| Formula | Symmetry | System | Theory | Remark | Result |
|---|---|---|---|---|---|
| F substituting for one Co atom at a depth of 0.2 Å in Al/Co-terminated CoAl(110) | - | F shifts off the site during geometry optimization | BEEF-vdW on rescaled rev-vdW-DF2 geometries | the same calculation in rev-vdW-DF2 missed its lab check on pure metals; run without spin, though it may be magnetic | E_sub (F from HF(g) − ½ H2(g), Co to FM bulk Co) -0.68 eV; E_seg (vs. equivalent site 4.1 Å deep, negative when this site is preferred) -3.28 eV |
| the gas-phase ion-pair formation e⁻ + CF3CH2CF3 → CF3CH2CF2⁺ + F⁻ + e⁻ | - | parent molecule: 1,1,1,3,3,3-hexafluoropropane | ωB97M-V//ωB97X-D3(BJ) | not checked against measurements | thermodynamic threshold (T = 0 K) 10.21 eV |
| α-AlF3 | - | Fe substitutional on Al (FeAl) | r2SCAN | - | Fe local moment for q = 0 (PAW sphere) 4.31 μ_B; Fe local moment for q = -1 (PAW sphere) 3.72 μ_B |
| 2H-WS2 | P63/mmc | interstitial H next to interstitial H, 2H polytype, at the measured lattice, charge 0, C2h symmetry, local vibrational mode: the highest of 5, mainly a stretch of H-H | HSE06 | - | harmonic vibrational frequency 4198 cm⁻¹ |
| Si | - | Te-vacancy complex (TeSi–VSi), spin-polarized, total moment 2 μB at charge state 0 and 1 μB at charge state -1 | HSE06 | the spin is unsure | ΔQ (0/-1) 2.40 amu^½ Å; largest atom displacement on changing charge state, 0/-1 0.15 angstrom |
| vacuum-separated Hf0.5Zr0.5O2 (011) slab containing 8 cation layers and constructed from the monoclinic structure (space group P21/c) | - | alternating planes of hafnium and zirconium, uptake of 2 H2O per 38 Å² cell on each face | r2SCAN+rVV10 | not checked against measurements; sensitive to the arrangement of H | average cation Bader charge in cation layer 7 (counted from the surface with the higher vacuum level) 2.67 e; average cation Bader charge in cation layer 8 (counted from the surface with the higher vacuum level) 2.67 e |
| monoclinic HfO2(001) slab supported on non-crystalline SiO2 | - | O atom (bonded to 2 Si at 1.63 to 1.64 Å with an angle of 134°; 5.4 Å from the defect's centre; 3.6 Å into the amorphous SiO2 from the interface) at an O vacancy (charge 0; 0.5 Å into the monoclinic HfO2 from the interface) in a stack | PBEsol ΔSCF on HSE06 geometries | atoms' shifts narrowly missed their lab check; one small model of the interface; includes this model's interface dipole | O 1s XPS chemical shift from the mean line inside the monoclinic HfO2 layer of the defect-free stack 1.58 eV; initial-state term of ΔEB(O 1s) relative to the mean EB inside defect-free monoclinic HfO2 0.07 eV; O 1s core-level shift due to final-state effects, taking as reference the mean line inside the defect-free monoclinic HfO2 layer 1.51 eV |
| perovskite SrTiO3 with 1 Mg for Ti and 1 O vacancy in 8 formula units | - | lowest arrangement found, stress-free, space group P1 | r2SCAN+rVV10 | not checked against measurements; its symmetry isn't settled | average Sr–ligand bond length 2.743 angstrom; minimum first-shell bond length R_min of Sr 2.625 angstrom; Sr effective coordination number 11.2; maximum displacement of strontium atoms from their ideal sites 0.09 angstrom; average Ti–ligand bond length 1.940 angstrom; minimum first-shell bond length R_min of Ti 1.745 angstrom |
| CrP2 | C2/m, #12 | r²SCAN geometry, b < c < a setting | HSE06 + Boltzmann transport with a constant relaxation time | the same calculation in r2SCAN missed its lab check on Hall coefficients for a constant mean free path; a component's sign depends on the scattering that is assumed; so anisotropic that a polycrystal's value can lie far from the mean | orientationally averaged weak-field ordinary Hall coefficient at 295 K -25.5 ×10⁻¹⁰ m³/C |
| gas-phase dissociative ionization e⁻ + WCl5(NHMe2) → WCl5 + HNMe2⁺ + 2 e⁻ | - | - | r2SCAN-D4//ωB97X-D3(BJ) | not checked against measurements | thermodynamic threshold (T = 0 K) 9.23 eV |
| SiH3 adsorbed on Ni/Si-terminated NiSi(111) precovered with 2.6 Si per nm² | - | 1.16 nm² cell | r2SCAN+rVV10//rev-vdW-DF2 | the same calculation in rev-vdW-DF2 missed its lab check on clean surfaces | formation energy (reference species: SiH4(g), H2(g)) -0.70 eV; change in adsorbate binding energy from the clean surface (positive = weakened, negative = strengthened) 0.28 eV |
| CH2C(O)CHC(CH)O(a) → CH2C(O)CHC(C)O(a) + H(a) on the Rh(211) facet | - | - | RPBE//rev-vdW-DF2 | not checked against measurements | reaction energy E_rxn, non-interacting separate adsorbates -0.32 eV |